Simulation summary

Compound	Case	Method	Remark	Result
H-terminated Si(110) (one H per top-layer Si atom)	reaction PCl3 → PCl2* + Cl* (opening one of the surface's Si-Si bonds), cell footprint 1.25 nm²	optB88-vdW//r²SCAN+rVV10	not checked against measurements	E(adsorbed products) − E(separated reactants), with the surface annealed 0.11 eV
gaseous NiCl2(AsH3)⁺	doublet, cation of: (arsine)dichloronickel	ωB97X-D3(BJ)	-	zero-point energy correction 0.795 eV; lowest vibrational frequency in the harmonic approximation 36 cm^-1; highest harmonic frequency 2424 cm^-1